DFT results

With r2SCAN, we obtain for L10 VIr [#123] (+0.5% equibiaxial strain in (100)) a lattice constant c of 3.658 Å, a density of 14.70 g/cm³, a mean distance to the nearest neighbour of 2.664 Å, a shortest distance from Ir to its first shell of neighbours of 2.664 Å, a longest distance from Ir to its first shell of neighbours of 2.751 Å and a strain normal to the (100) plane of -0.319 %. As measured, unstrained VIr (tetragonally distorted CsCl type, P4/mmm) has a = 2.74, c = 3.68 Å.
With PBEsol, we obtain for GaNbO4 [I-4] (-1% uniaxial strain along [110]) a lattice constant c of 8.468 Å, a density of 2.516 g/cm³, a mean distance to the nearest neighbour of 1.822 Å, a shortest distance from O to its first shell of neighbours of 1.820 Å and a longest distance from O to its first shell of neighbours of 1.831 Å.
With r2SCAN, we obtain for tetragonal ZrNiCuSi2 [#119] (uniaxial strain ∥ [100]: -2.4%) a lattice constant c of 9.995 Å, a density of 6.525 g/cm³, a mean distance to the nearest neighbour of 2.399 Å, a shortest distance from Si to its first shell of neighbours of 2.280 Å, a longest distance from Si to its first shell of neighbours of 2.311 Å and a mean transverse strain of 0.719 %.
Calculations on monoclinic PbGe2Cl6 [#12] with r2SCAN (remark: doubtful: two programs disagree under PBEsol) yield a lattice constant c of 6.586 Å.
Calculations on rhombohedral Cu3VS3Se [#160] (uniaxial strain ∥ [11-20]: +1.5%) with r2SCAN yield a lattice constant c of 9.177 Å, a density of 4.300 g/cm³, a mean distance to the nearest neighbour of 2.247 Å, a shortest distance from Cu to its first shell of neighbours of 2.273 Å, a longest distance from Cu to its first shell of neighbours of 2.747 Å and a mean transverse strain of -0.398 %.
Calculations on tetragonal barium metaplumbate (-1% equibiaxial strain in (100)) with r2SCAN yield a lattice constant c of 8.620 Å, a density of 8.367 g/cm³, a mean distance to the nearest neighbour of 2.276 Å, a shortest distance from Ba to its first shell of neighbours of 2.762 Å, a longest distance from Ba to its first shell of neighbours of 3.034 Å and a strain normal to the (100) plane of 0.868 %. Experimentally, unstrained BaPbO3 (perovskite type) has a density of 8.352 g/cm³ (X-ray cell volume).
With r2SCAN, we obtain for CaMgSe2 [P4/mmm] (-1% biaxial strain in the (100) plane) a lattice constant c of 5.679 Å, a density of 3.973 g/cm³, a mean distance to the nearest neighbour of 2.839 Å, a shortest distance from Ca to its first shell of neighbours of 2.839 Å, a longest distance from Ca to its first shell of neighbours of 2.861 Å and a strain normal to the (100) plane of 0.604 %.
Calculations on tetragonal BaSe2S [#113] (uniaxial strain ∥ [100]: -2%) with HSE06 yield a lattice constant c of 4.372 Å, a density of 4.858 g/cm³, a mean distance to the nearest neighbour of 2.498 Å, a shortest distance from S to its first shell of neighbours of 2.227 Å, a longest distance from S to its first shell of neighbours of 2.227 Å and a mean transverse strain of 0.750 %.
With HSE06, we obtain for trigonal MgAs2O6 [#162] (uniaxial strain ∥ [11-20]: -0.8%) a lattice constant c of 4.566 Å, a density of 5.037 g/cm³, a mean distance to the nearest neighbour of 1.851 Å, a shortest distance from O to its first shell of neighbours of 1.813 Å, a longest distance from O to its first shell of neighbours of 1.822 Å and a mean transverse strain of 0.218 %.
Calculations on tetragonal SrHfO3 [I4/mcm] (+3% biaxial strain in the (100) plane) with r2SCAN yield a lattice constant c of 8.543 Å, a density of 7.339 g/cm³, a mean distance to the nearest neighbour of 2.209 Å, a shortest distance from Hf to its first shell of neighbours of 2.079 Å, a longest distance from Hf to its first shell of neighbours of 2.136 Å and a strain normal to the (100) plane of -2.039 %. Experimentally, unstrained SrHfO3 (perovskite) has a density of 7.74 g/cm³ (from unit-cell volume).
Calculations on rhombohedral BaIr [#166] (2 GPa) with r2SCAN (remark: doubtful: the run may have ended in a false, metastable or unconverged electronic or spin state) yield a lattice constant c of 24.47 Å and a density of 8.192 g/cm³.
With r2SCAN, we obtain for K2SrSnTe4 [I-42m] (-1.5% uniaxial strain along [100]) a lattice constant c of 8.097 Å, a density of 4.486 g/cm³, a mean distance to the nearest neighbour of 3.032 Å, a shortest distance from K to its first shell of neighbours of 3.501 Å, a longest distance from K to its first shell of neighbours of 4.298 Å and a mean transverse strain of 0.231 %.